Simulation summary

nitrided SiO$_{2}$/4H-SiC(11$\bar{2}$0), Si atom (bonded to 1 H at 1.48 Å, 1 N at 1.77 Å and 2 C at 1.91 to 1.92 Å; 3.4 Å from the defect's centre; 0.7 Å into the 4H-SiC from the interface) at interstitial H (charge +1; at the interface) in a stack by PBEsol ΔSCF on HSE06 geometries (remark: atoms' shifts narrowly missed their lab check; one small model of the interface; the frozen core made Si's shifts 12% too large in test molecules) -> Si 2p core-level shift (CLS) referenced to the same atom in the defect-free cell 0.48 eV, Si 2p binding-energy shift excluding final-state screening, vs. the same atom with no defect 0.49 eV, final-state contribution to the Si 2p core-level shift relative to the same atom without the defect -0.01 eV
SiO2 on Si(110), Si atom (bonded to 1 H at 1.48 Å, 1 O at 1.77 Å and 2 Si at 2.29 to 2.30 Å; bonded to the added H; 1.0 Å into the Si from the interface) at interstitial H (charge +1; 0.1 Å into the amorphous SiO2 from the interface) in a stack by HSE06 ΔSCF (remark: atoms' shifts narrowly missed their lab check; one small model of the interface; the frozen core made Si's shifts 12% too large in test molecules) -> Si 2p BE shift (zero at the mean line inside defect-free Si) 1.65 eV